Compound	Space group	Case	Theory	Result	measured
ScRh2Pb	Fm-3m	-	PBEsol	ρ 11.31 g/cc; electronic density of states at the Fermi level N(E_F) 1.26 per eV per atom	-
LiWO3	R3c	wavelength: 633, thickness: 200	PBEsol	minimum plasma frequency over polarization directions 4.58 eV; transparency bandwidth above the lowest plasmon energy 1.50 eV; R(633 nm) 52 %; plasmonic FOM (−Re ε/Im ε) at 633 nm 1.57; CIELAB lightness 55; a* (redness/greenness) 28	-
Mg3Pd3SnSb2	I-4m2	-	r2SCAN	minimum plasma frequency over polarization directions 5.24 eV; solar absorption efficiency of a flat surface 31 %; plasmonic FOM (−Re ε/Im ε) at 633 nm 2.69; R(633 nm) 78 %; visible light transmittance of a film 10 nm thick 79 %; reflectivity difference ΔR between polarisations at λ = 633 nm 4 points	-
aluminium oxyhydroxide (AlO(OH))	P6_3mc	-	r2SCAN+D4	ΔH_f -2.51 eV atom⁻¹	AlO(OH) (boehmite, Cmcm): formation enthalpy = -990.4 kJ/mol (298.15 K)
AuCl	I41/amd	-	HSE06 with spin-orbit coupling	calculated VBM–CBM gap 1.81 eV	-
Ca2MgNi3N3	Amm2	-	a learned potential, at 300 K with vibrations, on a structure that the potential relaxed and DFT didn't	volume at 300 K from a machine-learned potential including vibrational effects 14.63 A^3/atom	-
BaAuTeF	Cmme	-	G0W0 with spin-orbit coupling	calculated VBM–CBM gap 2.53 eV	-
BeAuScS3	P3m1	temperature: 300	Boltzmann equation in PET-MAD (on a structure that the potential relaxed and DFT didn't)	thermal-conductivity-weighted median phonon mean free path at 300 K from the BTE with a machine-learning interatomic potential 63.5 nm	-